Calculated properties

Formula, Space group, Functional, Result
rhombohedral K3Na3VI8, "R-3m, #166", r²SCAN+U+rVV10, nearest-neighbour V–I distance 2.93 Å; nearest-neighbour Na–I distance 3.19 Å; nearest-neighbour K–I distance 3.44 Å
triclinic K3In(IO3)6, "P-1, #2", DFT-r2SCAN, per-atom electron population of the occupied K(3p) states 6.0; K 3p-band center vs. VBM (occupied states) -10.92 eV; per-atom electron population of the occupied In(5s) states 0.5; In 5s-band center vs. VBM (occupied states) -5.50 eV; per-atom electron population of the occupied In(5p) states 0.8; In 5p-band center vs. VBM (occupied states) -3.95 eV
orthorhombic Na4Mn2O5, "Fddd, #70", r²SCAN+U, largest sphere-integrated spin magnetic moment 3.24 μ_B; energy of the most stable non-altermagnetic spin configuration with respect to the most stable altermagnetic one -0.1 meV per magnetic atom
monoclinic Ca2Pd2Sn, "C2/c, #15", DFT-r2SCAN, Pd quadrupolar coupling constant CQ (absolute value) 186 MHz; highest nuclear quadrupole resonance frequency of palladium 53.7 MHz; zz component of the Sn electric-field-gradient tensor in its principal axis system -3.61 ×10²¹ V/m²; EFG asymmetry parameter η at the Sn site 0.29